Calculated properties

r²SCAN molecular dynamics gives the recoil ejection of H from the surface of siloxane-reconstructed bare α-quartz SiO2(0001) after addition of HCl at 7.0 nm⁻² (kick along the outward normal to the H atom and not to its ligands, which has 1 H-Cl bond to the surface or its ligands and lies 0.05 Å below the highest atom, 1.44 nm² cell at 0 K) (remark: not checked against measurements; a weaker kick sends it skimming sideways, and might free it in the end; from the kinematics of one elastic head-on hit from behind, so not a sputtering threshold) a minimum He ion energy needed to transfer the threshold recoil energy of 9.31 eV, a minimum Ne ion energy needed to transfer the threshold recoil energy of 33.0 eV, a minimum Ar ion energy needed to transfer the threshold recoil energy of 62.3 eV, a minimum Kr ion energy needed to transfer the threshold recoil energy of 127 eV, a minimum Xe ion energy needed to transfer the threshold recoil energy of 198 eV and a threshold electron energy for knock-on ejection of 2.74 keV.
r²SCAN+rVV10 predicts that a surface Ti atom (bonded to 5 N, and to O of the adsorbate; 0.1 Å below the adsorbate-free surface's top heavy atom; one of 3 alike) beside intact adsorbed Si(nPr)(OMe)3 on bare TiN(100) (coverage 0.56 per nm²) has a minimum Ti–N bond length of 2.04 Å, a longest Ti-N bond distance of 2.23 Å and a Ti–O bond length to the adsorbate of 2.08 Å.
DFT-HSE06 gives an O dangling bond (backed by one Ge) with F in place of the O near the interface of GeO2 on Ge(001) (5.0 Å into the amorphous GeO2 from interface 2) (remark: one site in one model; shallow levels aren't counted) a Fermi-level-independent charge state within the band gap of Ge of 0.00 e.
RPBE on r²SCAN geometries predicts that migration of the vanadium interstitial in tetragonal TiAlN2 (I41/amd) (an ordered alloy) (remark: not checked against measurements; a lower, disordered structure isn't counted) has a diffusion barrier along [001] of 0.66 eV, a 3D migration barrier of 0.80 eV and a highest saddle-point energy along the V diffusion path relative to bulk V of 8.43 eV.
LAK on r²SCAN geometries gives a Zn atom (bonded to 6 O; to 5 O without the defect; 2.76 Å from the defect) at interstitial H (charge -1; as a hydroxyl; nearest metals Zn at 2.4 Å, Zn at 2.5 Å, Zn at 2.7 Å, Zn at 2.8 Å and Zn at 2.8 Å) in amorphous In-Zn-O with In:Zn = 1:5 (remark: such values missed their lab check; a learned potential made the glass; it may ionize in a larger cell; metals trap two of the electrons, and in HSE06 such forms are almost never as stable as charge +1) a ⁶⁷Zn C_Q of -7.0 MHz.
r²SCAN on HSE06 geometries predicts that the Si–Si complex (Si(Hf)–Si(Hf)) in ordered Hf0.5Zr0.5O2 (Pc) (polar orthorhombic phase, Hf and Zr in alternate (001) planes, charge +1, spin 1/2, about C1 symmetry, nucleus: Zr with 7 O at 2.04 to 2.33 Å, 2.33 Å from the atom with the most spin) (remark: a lower, rearranged state exists; the isotropic part lacks core polarization; in a test radical the isotropic part was over 25% off the all-electron value) has a ⁹¹Zr dipolar hyperfine term T (A∥ = a_iso + 2T) of 0.39 MHz.
rev-vdW-DF2 gives the band of the C-C stretch of CH bonded to two C, Pt and Ru (mixed with the bend of CH bonded to two C, Pt and Ru; the lower in wavenumber of 2 such; 2 modes per cell) at the reacting site after the step Pt(MeCp)Me3 → C9H15Pt* + H* (Pt(MeCp)Me3 dissociates at a C-H bond of the ring's methyl) on clean Ru(0001) (1.0 nm² cell) (remark: the product may have lower forms) an average length of the stretching bonds of 1.479 Å.
HISS gives Ba on Hf's site next to interstitial H in monoclinic HfO2 (P21/c) (net spin 1 μB at charge 0 and 0 μB at charge -1, in a metastable form at charge -1) (remark: one charge is never the lowest (negative U); such barriers missed their lab check, and real ones can be far lower) a classical e⁻ capture barrier (CCD curve crossing, q_initial = 0) of 1.09 eV and an E_b (Marcus), electron capture, q = 0 of 1.56 eV.
DFT-PBEsol gives the band of the Si-H stretch of SiH3 bonded to Si (the lower in wavenumber of 2 such; 2 modes per cell) at the reacting site after the step SiH3CH3(g) → SiH3* + CH3* (at two bonded surface atoms (bare Si and bare Si)) on Si(110) covered with hydrogen except at the reacting site (1.3 nm² cell) (remark: not checked against measurements; the product may have lower forms; rough, from few k-points) a sum of the two in-plane components of the infrared intensity per cell of 140 km/mol.
DLPNO-CCSD(T)/CBS//B3LYP-D4 plus ωB97M-V/SMD solvation gives the aqueous oxidation of the Si-H bond of Si(CH3)3-H (a cluster model of hydrogen-rich SiC or SiCO) by HO2⁻ (3 further explicit waters, etchant at 1 mol/L, multistep oxidation) (remark: this method missed its lab check; the change with temperature is unreliable) a lg(k/s⁻¹) per bond from Eyring theory at 80 °C and c(etchant) = 1 mol/L of -4.5.
ωB97M-V/SMD//B3LYP-D4 with 12 explicit outer waters gives the aqueous-phase deprotonation reaction [Ru(C2H8N2)(H2O)4]²⁺ → [Ru(C2H8N2)(OH)(H2O)3]⁺ + H⁺ (ligand, in any protonation state: ethylenediamine) (remark: this method missed its lab check; the method's mean absolute error on like measurements is 1.6 log units) a −log K_a at 25 °C of 9.2 and a Δ_rG⦵(25 °C) of 52.5 kJ mol⁻¹.
HSE06 on r²SCAN geometries predicts that an In atom (neighbours O at 2.10, 2.12, 2.20 and 2.28 Å; H at 1.79 Å; nearest metal Ga at 3.15 Å; 1.79 Å from the defect) at an O vacancy holding one H (charge -1; as H on metal; the missing O was bonded to 2 In and 2 Zn; nearest metals Zn at 1.7 Å, In at 1.8 Å, Zn at 2.0 Å, In at 2.4 Å and In at 3.5 Å) in amorphous phase of In-Ga-Zn-O with 2:1:3 cation stoichiometry (remark: such values missed their lab check, which had only other elements; a learned potential made the glass; it may ionize in a larger cell; metals trap two of the electrons, and in HSE06 such forms are almost never as stable as charge +1) has a ¹¹⁵In quadrupolar coupling constant C_Q of -156 MHz and a quadrupolar asymmetry parameter η_Q of 0.39.
PBEsol on rescaled r²SCAN geometries gives an unsupported (110) film with a thickness of 0.62 nm, made of cubic osmium monosilicide (Pm-3m) (3 atomic layers, 300 K, current along [1-10]) (remark: not checked against measurements) a conductance per unit width in the ballistic limit of 6.60 G₀/nm, a ballistic Landauer conductance per cross-sectional area G/A of 0.820 ×10¹⁵ S/m², a bulk-normalized ballistic conductance per area of 1.74 and a conductivity relative to bulk at the same constant relaxation time of 1.09.
HSE06 on r²SCAN geometries gives a Zn atom (bonded to 4 O; 2.00 Å from the defect) at an O vacancy (charge +2; the missing O was bonded to 1 In and 3 Zn; nearest metals Zn at 1.8 Å, Zn at 2.0 Å, Zn at 2.2 Å, In at 2.4 Å and Ga at 3.5 Å) in amorphous phase of In-Ga-Zn-O with 1:1:4 cation stoichiometry (remark: such values missed their lab check; a learned potential made the glass) a ⁶⁷Zn C_Q of -27.4 MHz.
r²SCAN on HSE06 geometries predicts that a complex of a B substitutional on Si and a vanadium substitutional on Si in 4H-carborundum (4H polytype, charge -1, spin 1/2, on the hexagonal site of Si and the quasi-cubic site of Si, about C1 symmetry, nucleus: C with 3 Si at 1.87 to 1.88 Å and 1 V at 2.02 Å, 2.02 Å from the atom with the most spin) has a spin density integrated over the atom's Voronoi cell of -0.006 electrons.
HISS gives hydrogen interstitial defect in a-In-Zn-O, In/Zn = 5/1 (remark: a learned potential made the glass; the activation energy is too high, to judge by measurements; some of HISS's saddles weren't converged) a standard deviation among samples of the long-range migration barrier measured from the deepest site, charge +1 of 0.13 eV.
DFT-r2SCAN predicts that the As–Li complex (As(N)–Li(i)) in hexagonal gallium mononitride (charge +1) has a Ga Bader charge (mean of 2 atoms, 1.9 Å from defect centre) of 1.38 e, a N Bader charge (mean of 2 atoms, 2.4 Å from defect centre) of -1.65 e, a QTAIM charge of a single Ga atom 2.6 Å away from the defect centre of 1.59 e, a N Bader charge (mean of 2 atoms, 2.7 Å from defect centre) of -1.61 e, a QTAIM charge of a single Ga atom 2.9 Å away from the defect centre of 1.58 e and a QTAIM charge of a single Ga atom 3.0 Å away from the defect centre of 1.42 e.
DFT (LDA) gives Sr-doped wurtzite Zn0.67Mg0.33O with Sr on 16.7% of cation sites (stress-free, one quasi-random Zn24Mg16Sr8O48 cell, uniform polarization reversal through the layered hexagonal structure) (remark: not checked against measurements) a ferroelectric switching barrier of 62.6 meV per formula unit, a reaction energy of polarization switching, E_final − E_initial, without dopant rearrangement of -5.5 meV per formula unit and a switched charge density along c divided by two (P_s) of 73.3 μC cm⁻².
DFT-r2SCAN predicts that an O atom (bonded to 1 In and 3 Zn; 3.20 Å from the defect) at an O vacancy holding two H (charge +2; as one H on metal and a hydroxyl; the missing O was bonded to 3 In and 1 Zn; nearest metals Zn at 1.8 Å, In at 2.2 Å, In at 2.3 Å, In at 2.8 Å and In at 3.0 Å) in amorphous In-Zn oxide (In:Zn = 1:1) (remark: such values missed their lab check; a learned potential made the glass) has an oxygen-17 quadrupolar coupling C_Q of -1.33 MHz and a quadrupolar asymmetry parameter η_Q of 0.21.
DFT-PBEsol gives polar orthorhombic (Pca21) HfO2 with Pr on 18.8% of the cation sites and compensating vacancies on 4.69% of the O sites (stress-free, one quasi-random Hf26Pr6O61 cell) (remark: not checked against measurements; the polar phase is strongly distorted) an arithmetic mean of the Voigt and Reuss bulk moduli of 198 GPa and a polycrystalline shear modulus in the Hill approximation of 87 GPa.
DFT-HSE06 predicts that missing O atom near the interface of amorphous ZrO2 with amorphous Al2O3 (0.0 Å into the amorphous Al2O3 from interface 1, at a site bonded to 2 Al + 1 Zr) (remark: one site in one model; the glass itself may hold the carrier; not converged with the cell's size; an unsure charge correction; this method missed its lab check; includes rebonding) has a Franck–Condon (vertical) transition level from charge 0 to +1, above E_v of a-ZrO2 of 2.37 eV, an energy gained by relaxing the defect in charge state +1 from the geometry of charge state 0 of 2.52 eV and a mass-weighted distortion ΔQ (+1/0) of 21.1 amu^½ Å.
r²SCAN ΔSCF on HSE06 geometries predicts that a Zn atom (bonded to 4 O at 1.93 to 2.12 Å; 1.9 Å from the defect's centre; 2.1 Å into the amorphous InGaZnO4 from the interface) at N on O's site with added H (charge +5; spin moment 1 μB; 0.9 Å into the amorphous InGaZnO4 from the interface) in a stack of atomistic model 2 of the all-amorphous SiO2-on-InGaZnO4 stack (remark: atoms' shifts narrowly missed their lab check; one small model of the interface; the mean of any spin-split line; includes a wider rearrangement of the stack; an unsure alignment; atoms move off their sites) has a Zn 2p core-level shift relative to the same atom in the defect-free structure of 1.49 eV.
r²SCAN+rVV10 predicts that the reaction H2O → OH* + H* (dissociative adsorption) on bare anatase TiO2(101) (1.16 nm² cell) has a highest occupied orbital energy E_HOMO of the unreacted slab (vacuum level at zero) of -7.86 eV, an E_LUMO − E_vac of the slab before reaction of -4.97 eV and a change in the slab's outward dipole per supercell on going from the initial surface to the saddle point of 0.08 e Å.
r²SCAN+rVV10 predicts that H2Se adsorbed on bare C54-TiSi2(001) (coverage 0.64 per nm², intact) (remark: not checked against measurements; the thin slab distorts; the surface is metastable, as it has a lower form; at best metastable, as a reacted form is lower in r2SCAN+rVV10) has an energy of adsorption, negative when adsorption is favorable of -0.93 eV.